When Ta2FeCoNi4 (Cmmm) is calculated with PBEsol+SOC, the net magnetic moment μ is 0.28 μ_B/atom.

When trigonal ordered In0.25Ga0.5Al0.25As (P3m1, #156) is calculated with TASK, the calculated E_gap is 1.28 eV.

We ran LDA on tetragonal ordered Sn0.5Ge0.25Si0.25 (P-4m2, #115) (at 2 GPa) and found that its average volume per atom is 26.6 Å³/atom.

When orthorhombic sodium copper iodide (Na4CuI5) (Immm, #71) is calculated with PET-OMat-S (machine-learned potential), the average volume per atom is 32.1 Å³/atom.

When hexagonal barium platinum telluride (BaPtTe) (P63/mmc, #194) is calculated with HSE06, the calculated E_gap is 0.00 eV.

We ran PET-OMat-S (machine-learned potential) on rhombohedral ordered SrMg0.5Zn0.5 (R3m, #160) and found that its lowest zone-center optical phonon frequency (negative if imaginary) is 68.69 cm^-1.

When CaGe (Cmcm) (+3% biaxial strain in the (001) plane, other dimensions held) is calculated with MACE-MPA-0 (machine-learned potential), the strain energy is 14.72 meV atom⁻¹ and the mean in-plane stress σ_∥ (positive = tensile) is 2.905 GPa.

We ran r2SCAN on monoclinic ordered In0.2Ga0.4Al0.4P0.6Sb0.4 (Cm, #8) and found that its average electron effective mass is 0.36 m₀.

We ran MS2 on cubic yttrium aluminum oxide (Y3AlO) (Pm-3m, #221) (remark: doubtful: it includes the strain energy of another functional's geometry) and found that its formation energy per atom is -1.43 eV per atom.

When La5Ag (P4/mmm) (+2% biaxial strain in the (110) plane) is calculated with r2SCAN, the a-axis length is 3.815 Å, the length of lattice vector c is 14.08 Å, the density ρ is 6.506 g cm⁻³, the mean nearest-neighbour (NN) spacing is 3.467 Å, the shortest Ag–X distance (X in the first shell) is 3.257 Å and the maximum first-shell bond length around silver is 3.347 Å.

When monoclinic ordered InAs0.25P0.25Sb0.5 (Cm, #8) is calculated with HSE06, the calculated minimum direct band gap is 0.315 eV.

When Ga3Al4As7 (I-4m2) is calculated with PET-MAD-S 1.6+D3(BJ) (machine-learned potential) (remark: without LO-TO splitting), the maximum zone-center phonon frequency (no LO-TO splitting) is 398 cm^-1.

We ran HSE06 on Cu2Ag2In (Cm) and found that its calculated E_gap is 0.00 eV.

We ran EAM (force field) on MoPt2-type WPt2 and found that its average volume per atom is 16.1 Å³/atom.

We ran HSE06 on AuCd-type MoPt ([001] axis strained uniaxially by -0.5%) and found that its calculated E_gap is 0.00 eV.

When trigonal Al2BP2As (P3m1, #156) is calculated with LDA, the average volume per atom is 17.9 Å³/atom.

When monoclinic Sn3Zn3Te5Se (Cm, #8) is calculated with rVV10, the calculated minimum direct band gap is 0.419 eV.

We ran LDA on monoclinic Sc2GeSe4 (C2/m, #12) (remark: doubtful: the gap is so narrow that the bands may be inverted) and found that its average electron effective mass is 0.32 m₀.

We ran PBEsol on cubic Al4N3P (P-43m, #215) and found that its empirically estimated Vickers hardness is 12.42 GPa, its longitudinal sound speed in the polycrystalline material is 9.444 km/s, its polycrystalline transverse sound velocity is 5.257 km/s and its θ_D^el is 748.6 K.

When monoclinic Y-Lu-Co compound Y3LuCo4 (Cm, #8) is calculated with r2SCAN, the formation energy per atom is -0.05 eV per atom.

We ran WC on tetragonal calcium nickel tin germanide (CaNiSn2Ge) (I4mm, #107) and found that its average volume per atom is 21.4 Å³/atom.

We ran PBEsol on rhombohedral ordered Sn0.375Si0.625 (R3m, #160) (remark: without LO-TO splitting) and found that its maximum zone-center phonon frequency (no LO-TO splitting) is 456 cm^-1.

When orthorhombic ordered Mg0.2Zn0.4Hg0.4Te (Imm2, #44) is calculated with MACE-MPA-0 (machine-learned potential), the average volume per atom is 33.6 Å³/atom.

We ran r2SCAN on orthorhombic BaAsF (Cmcm, #63) (-1% biaxial strain parallel to (001)) and found that its average volume per atom is 23.6 Å³/atom.

When cubic Cd-Nd compound Cd3Nd (Fm-3m, #225) is calculated with PBEsol (remark: not the ground state), the N(E) within ~0.4 eV of E_F is 1.708 states/eV per atom, the degree of spin polarisation around E_F is 80.07 % and the maximum spin magnetic moment on a single atom is 3.346 μB.

When CaMgAsO4F (C2/c) is calculated with B1WC, the calculated minimum direct band gap is 5.973 eV.

We ran r²SCAN+SOC on rhombohedral ordered AgSn0.5Ge0.5Br3 (R3, #146) ([0001] axis strained uniaxially by -1.5%) and found that its calculated minimum direct band gap is 2.857 eV.

We ran PBEsol on rhombohedral In2Al3AsBi4 (R3m, #160) (remark: without LO-TO splitting) and found that its maximum zone-center phonon frequency (no LO-TO splitting) is 292 cm^-1.

We ran PET-OMAD-S (machine-learned potential) on NbCu3 (I4/mmm) and found that its formation energy per atom is 0.09 eV per atom.

We ran r²SCAN+SOC on rhombohedral KAlSbH (R3m, #160) (remark: doubtful: it includes the strain energy of another functional's geometry) and found that its formation energy per atom is -0.45 eV per atom.

When RbC2O2 (C2/m) is calculated with LDA (remark: doubtful: it relaxed to a cell whose proportions differ from the given one's by over 8%), the formation energy per atom is -1.15 eV per atom.

When trigonal RbLiTeBr6 (P312, #149) is calculated with r2SCAN, the lowest zone-center optical phonon frequency (negative if imaginary) is 30.41 cm^-1, the mean high-frequency relative permittivity is 3.416, the static refractive index n(0) averaged over directions is 1.848 and the n_e − n_o is -0.188.